DFT results

Q: What does LDA give for sodium hydrogen selenate (I-4, no. 82)?
A: The theoretical band gap is 3.32 eV.

Task: estimate the rev-vdW-DF2 result for hexagonal WC (P-6m2) (+2.4% uniaxial strain along [0001], other dimensions held).
Answer: min. optical phonon freq. at Γ (imag. as negative) 528.8 1/cm

Q: What does PET-OMat-S (machine-learned potential) give for magnesium tin nitride (I-42d, no. 122)?
A: The mean atomic volume is 14.4 A^3/atom.

Task: estimate the PBEsol result for Ba3Ca3Bi2SbH3 (R32, no. 155) (remark: without LO-TO splitting).
Answer: highest-frequency Γ mode without LO–TO splitting 844 1/cm